First-principles data

[r2SCAN on HSE06 geometries] Si, Ge–Si complex (Ge_Si–Si_i), charge +1, spin 1/2, about Cs symmetry, nucleus: Si with 4 Si at 2.35 to 2.46 Å and 1 Ge at 2.43 Å, 2.42 Å from the atom with the most spin (remark: this charge is never the stable one): site spin magnetisation (Voronoi-cell integration) = 0.038 electrons